With RPBE//r²SCAN+rVV10, we obtain for the reaction Al(Me2amd)2* + F* → Al vacancy + AlF(Me2amd)2(g) (Me2amd = N,N'-dimethylacetamidinate) at a top Al atom (originally bonded to 5 F) on amorphous AlF3 (1.39 nm² cell) (remark: not checked against measurements; one site of one small amorphous model) a desorption energy (E_des) of the etch product of 1.33 eV.

With rev-vdW-DF2, we obtain for the reaction HMe-amd* → Me-amd* + H* on Cu(111) (HMe-amd: N,N'-dimethylacetamidine, Me-amd: N,N'-dimethylacetamidinate) (remark: this method missed its lab check) a forward activation barrier from the adsorbed reactant of 0.82 eV and an apparent activation energy relative to the gas-phase reactant of -0.18 eV.

Calculations on a substitutional mercury impurity at the gallium site (Hg_Ga) in beta-gallium(III) oxide [C2/m, #12] (Ga site surrounded by 6 O atoms averaging 2.00 Å away, m_tot(q = +1) = 2 μB, m_tot(q = 0) = 1 μB) with HISS (remark: such values missed their lab check) yield a vertical transition energy for radiative electron capture, initial charge state +1 of 2.90 eV and a vertical electron photoionization energy of the defect in charge state 0 of 4.76 eV.

Calculations on the gas-phase dissociative electron attachment e⁻ + Hf(NMe2)2(OH) → Hf(NMe2)(OH) + NMe2⁻ with r²SCAN-D4//ωB97X-D3(BJ) (remark: not checked against measurements) yield a minimum energy thermochemically required for the reaction at 0 K of 3.60 eV.

With r²SCAN+rVV10, we obtain for the reaction O-H* + SiH3(NiPr2) → O-SiH3* + HNiPr2 (first ligand exchange) on α-cristobalite SiO2(101) with single silanols (one OH per surface Si) at 4.9 per nm² (1.63 nm² supercell) a d(Si-O) of the new bond, product of 1.63 Å.

Calculations on the gas-phase reaction Ti(NEt2)4 → TiH(NEt2)3 + EtN=CHMe with transition-state theory on ωB97M(2)//PBE0-D3(BJ) (remark: not checked against measurements) yield a log10 of the first-order rate coefficient at the high-pressure limit, in s⁻¹, at 200 °C of -8.2, a log10 of the first-order rate coefficient at the high-pressure limit, in s⁻¹, at 300 °C of -4.6 and a log10 of the first-order rate coefficient at the high-pressure limit, in s⁻¹, at 400 °C of -1.9.

Calculations on the etch step (*Si)SnF3 + F2(g) → *SiF + SnF4(g) (F2 breaking the last Sn-Si back bond; once the site has reacted with 2 F2; Sn in place of the reacting Si atom) on Si(100)-(2×1):F with one F per dimer atom (cell area 1.18 nm²) with r²SCAN+rVV10 (remark: its k-points omit Γ, so the gap may be too wide) yield an energy of the highest occupied state of the initial slab, referenced to vacuum of -7.17 eV and a vacuum-aligned LUMO level of the starting slab of -5.54 eV.

Calculations on H3PO4-mediated Ge–Si bond hydrolysis in Ge(SiH3)(OH)2–SiH3 (SiGe cluster model) in water (direct reaction in 1 M etchant without forming an adduct, 3 extra explicit solvent waters) with r²SCAN-D4/SMD//B3LYP-D4 (remark: this method missed its lab check; the change with temperature is unreliable; a lower path may exist; ωB97M-V's barriers for Ge and SiGe are far above those from measured etch rates) yield a per-bond log10 TST rate (rate in s⁻¹) for 1 M etchant at T = 80 °C of -13.3 and a per-bond log10 TST rate (rate in s⁻¹) for 1 M etchant at T = 160 °C of -10.5.

Calculations on the surface reaction SiCl3N(CH3)2_ads → SiCl2N(CH3)2_ads + Cl_ads on CoSi2(110), Co/Si termination with rev-vdW-DF2 (remark: not checked against measurements) yield a reaction energy with each species adsorbed separately of -1.01 eV.

With r2SCAN, we obtain for an In atom (bonded to 5 O; 3.99 Å from the defect) at an O vacancy (charge 0; the missing O was bonded to 2 In, 1 Ga and 1 Zn; nearest metals In at 1.6 Å, In at 2.0 Å, Zn at 2.5 Å, Ga at 2.8 Å and Zn at 3.6 Å) in amorphous mixed oxide of indium, gallium and zinc in the atomic proportions 5:1:3 (remark: not checked against measurements; a learned potential made the glass; with the core hole its sign may differ) an initial-state In 1s binding energy relative to the average for indium in the defect-free film of 0.24 eV and an initial-state ΔBE(In 1s) vs. the same atom without the defect of 0.05 eV.

Calculations on the aqueous conversion of [Zn(C8H4O4)(H2O)5] (octahedral, singlet, ligand bound by 1 carboxyl O) to [Zn(C8H4O4)(H2O)4] (trigonal bipyramidal, singlet, ligand bound by 1 carboxyl O) (balanced by liquid water; ligand, in any protonation state: phthalate) with PBE0-D3(BJ)/SMD//B3LYP-D4 with no outer waters (remark: not checked against measurements) yield a standard Gibbs energy change (ΔG°, 25 °C) of 7.1 kJ/mol.

Calculations on Al(CH3)Cl* → Al(CH3)* + Cl* on the Al-terminated Al3Ta(110) surface with harmonic transition-state theory on rev-vdW-DF2 (remark: this method missed its lab check on barriers) yield a log10 of the forward rate constant in s⁻¹ at 200 °C of 8.5, a log10 of the forward rate constant in s⁻¹ at 300 °C of 9.5, a log10 of the forward rate constant in s⁻¹ at 400 °C of 10.2 and a 300 °C reverse rate constant per site at unit coverages, log10(k/s⁻¹) of 13.1.